- amorphous SiO<sub>2</sub> (OSiMe3: 2.1 nm⁻², OH: 2.1 nm⁻²), surface C atom (bonded to 3 H, and to C of the adsorbate; 1.6 Å below the adsorbate-free surface's top heavy atom) beside reacted 3-hexyne (turned into C7H13 (with CH3 from the slab, on Si)), coverage 0.69 per nm²: r2SCAN ΔSCF on r2SCAN+rVV10 geometries (remark: its lab check passed, but had no case like this; one small patch, and a learned potential made the glass; the surface is metastable, as it has a lower form; other products may be lower) C 1s BE (vs. E<sub>vac</sub> of the adsorbate-free surface, one-point calibration to experiment) 289.34 eV
- fluorine-passivated Si(100)-2×1 surface with a single F on every dimer atom, C atom (in C6H18N3Ti; bonded to 3 H and N; one of 6 alike) of reacted Ti(NMe2)4 (split into C6H18FN3Ti (with F from the slab, with no bond to the surface) and C2H6N (on Si)), coverage 0.85 per nm²: HSE06 ΔSCF on r2SCAN+rVV10 geometries (remark: its lab check passed, but had no case like this; other products may be lower) C 1s BE (vs. E<sub>vac</sub> of the adsorbate-free surface, one-point calibration to experiment) 291.47 eV
- hydroxylated wurtzite ZnO(0001), with 5.6 bridging OH per nm², C atom (in C5H14NOSn; bonded to 3 H and C; one of 2 alike) of the adsorbed product of the step O-Sn(iPr)(NMe2)2* + H2O → O-Sn(iPr)(NMe2)(OH)* + HNMe2 (earlier: Sn(iPr)(NMe2)3 binds at O-H and loses NMe2 as HNMe2), coverage 0.92 per nm²: r2SCAN ΔSCF on r2SCAN+rVV10 geometries (remark: its lab check passed, but had no case like this; the slab has an unscreened polarization field; the slab's own field lowers the top's lines by roughly 0.2 eV against the substrate's; the product may have lower forms) C 1s BE (vs. E<sub>vac</sub> of the adsorbate-free surface, one-point calibration to experiment) 288.23 eV
- β-Si<sub>3</sub>N<sub>4</sub>(0001) slab terminated by 6.0 NH<sub>2</sub> and 6.0 NH per square nanometer of surface, C atom (in C5H4F3O2, which has no bond to the surface; bonded to H and 2 C) of reacted trifluoroacetylacetone (enol) (split into C5H4F3O2 (with no bond to the surface) and H (on N)), coverage 0.67 per nm²: r2SCAN ΔSCF on r2SCAN+rVV10 geometries (remark: its lab check passed, but had no case like this; other products may be lower) C 1s BE (vs. E<sub>vac</sub> of the adsorbate-free surface, one-point calibration to experiment) 288.08 eV
- clean (111) surface of copper, C atom (bonded to 2 H, O and C; one of 4 alike) of intact adsorbed Si(OEt)4, coverage 0.67 per nm²: r2SCAN ΔSCF on r2SCAN+rVV10 geometries (remark: its lab check passed, but had no case like this) C 1s binding energy (referenced to the Fermi level, calibrated to one measured line) 286.71 eV
- bare, unpassivated (111) Cu<sub>2</sub>O, C atom (bonded to 2 H and 2 C; one of 2 alike) of intact adsorbed Ru(EtCp)2, coverage 0.81 per nm²: r2SCAN ΔSCF on r2SCAN+rVV10 geometries (remark: its lab check passed, but had no case like this; another termination may be more stable; the surface is metastable, as it has a lower form) C 1s BE (vs. E<sub>vac</sub> of the adsorbate-free surface, one-point calibration to experiment) 290.26 eV
- surface-hydroxylated m-ZrO<sub>2</sub>(001) (7.5 OH_br/nm²), C atom (in C4H10Al; bonded to 2 H, C and Al; one of 2 alike) of the adsorbed product of the step O-H* + AlEt3 → O-AlEt2* + C2H6, coverage 0.93 per nm²: PBEsol ΔSCF on r2SCAN+rVV10 geometries (remark: its lab check passed, but had no case like this; the product may have lower forms) C 1s BE (vs. E<sub>vac</sub> of the adsorbate-free surface, one-point calibration to experiment) 288.10 eV
- bare Ru(0001), C atom (bonded to H, 2 C and Ni; one of 4 alike) of intact adsorbed NiCp2, coverage 0.99 per nm²: r2SCAN ΔSCF on r2SCAN+rVV10 geometries (remark: its lab check passed, but had no case like this; partly dissociated, with a bond stretched by over 18%) C 1s binding energy (referenced to the Fermi level, calibrated to one measured line) 284.21 eV
- AlN(10-10) with one NH<sub>2</sub> on each surface Al atom and one H on each surface N atom, C atom (in C5H5Mg; bonded to H and 2 C; one of 2 alike) of the adsorbed product of the step N-H* + MgCp2 → N-Mg(C5H5)* + CpH, coverage 1.08 per nm²: r2SCAN ΔSCF on r2SCAN+rVV10 geometries (remark: its lab check passed, but had no case like this; the product may have lower forms) C 1s BE (vs. E<sub>vac</sub> of the adsorbate-free surface, one-point calibration to experiment) 288.35 eV
- Mo(110), with half a layer of O in threefold hollows (2×1), C atom (in C12H30HfN3; bonded to 2 H, N and C; one of 6 alike) of reacted Hf(NEt2)4 (split into C12H30HfN3 (on O) and C4H10N (on Mo)), coverage 0.55 per nm²: RPBE ΔSCF on r2SCAN+rVV10 geometries (remark: its lab check passed, but had no case like this; other products may be lower) C 1s binding energy (referenced to the Fermi level, calibrated to one measured line) 285.50 eV
- O-covered Pt(111) (0.25 ML, fcc sites, 2×2), C atom (in C9H9O3Ru; bonded to 2 H and C, and to Pt of the surface) of the adsorbed product of the step Ru(dmbd)(CO)3 → C9H9O3Ru* + H* (Ru(dmbd)(CO)3 dissociates at a C-H bond of one of the diene's methyls; dmbd = 2,3-dimethylbutadiene), coverage 0.94 per nm²: PBEsol ΔSCF on r2SCAN+rVV10 geometries (remark: its lab check passed, but had no case like this; the program warned about the relaxation's electronic state; the product may have lower forms) C 1s binding energy (referenced to the Fermi level, calibrated to one measured line) 283.35 eV
- clean (110) surface of tantalum, C atom (bonded to 3 H and C; one of 2 alike) of intact adsorbed acetylacetone (enol), coverage 0.81 per nm²: RPBE ΔSCF on r2SCAN+rVV10 geometries (remark: its lab check passed, but had no case like this) C 1s binding energy (referenced to the Fermi level, calibrated to one measured line) 285.00 eV
- hydroxylated monoclinic HfO<sub>2</sub>(-111) surface (2.3 terminal OH/nm², 2.3 bridging OH/nm²), C atom (bonded to 2 H, N and C; one of 2 alike) of intact adsorbed SiH3(NEt2), coverage 0.76 per nm²: HSE06 ΔSCF on r2SCAN+rVV10 geometries (remark: its lab check passed, but had no case like this) C 1s BE (vs. E<sub>vac</sub> of the adsorbate-free surface, one-point calibration to experiment) 289.86 eV
- amorphous Al<sub>2</sub>O<sub>3</sub> with 7.2 OH groups/nm², C atom (in C2H5Zn; bonded to 3 H and C) of the adsorbed product of the step O-H* + ZnEt2 → O-ZnEt* + C2H6, coverage 0.90 per nm²: PBEsol ΔSCF on r2SCAN+rVV10 geometries (remark: its lab check passed, but had no case like this; one small patch, and a learned potential made the glass; the surface is metastable, as it has a lower form; the product may have lower forms) C 1s BE (vs. E<sub>vac</sub> of the adsorbate-free surface, one-point calibration to experiment) 290.04 eV
- hydroxylated MgO(111) substrate with 13.1 × 10¹⁴ bridging OH groups/cm², C atom (in C5H5MgO3; bonded to H, O and 2 C; one of 2 alike) of the adsorbed product of the step O-Mg(C5H5)* + O3 → O-Mg(C5H5O3)* (earlier: MgCp2 binds at O-H and loses Cp as CpH), coverage 1.09 per nm²: PBEsol ΔSCF on r2SCAN+rVV10 geometries (remark: its lab check passed, but had no case like this; the product may have lower forms) C 1s BE (vs. E<sub>vac</sub> of the adsorbate-free surface, one-point calibration to experiment) 289.37 eV
- monoclinic HfO2(010) between W(110) electrodes with 5.6 more O per nm², added C atom (bonded to 3 W at 2.03 to 2.54 Å and 2 Hf at 2.23 to 2.36 Å; 1.5 Å outside the electrode's outer plane) at C on O's site (1.5 Å outside the electrode's outer plane) in a stack: LAK ΔSCF on r2SCAN geometries (remark: atoms' shifts narrowly missed their lab check; one small model of the interface; the oxide's binding energies are probably too high) C 1s BE (vs. E<sub>F</sub>, calibrated to one measured line) 282.18 eV